Simulation summary

| Formula | Case | Theory | Remark | F 1s core-level binding energy (CLBE, from the surface's pre-adsorption vacuum level, aligned to one measured peak) [eV] |
|---|---|---|---|---|
| fluorinated (-111) surface of monoclinic HfO2 with 18.3 F atoms per nm² | surface F atom (bonded to Hf; 0.5 Å below the adsorbate-free surface's top heavy atom) beside intact adsorbed PH3, 0.76 nm⁻² coverage | PBEsol ΔSCF on r2SCAN+rVV10 geometries | its lab check passed, but had no case like this; the surface is metastable, as it has a lower form; a bond of the surface opens | 691.09 |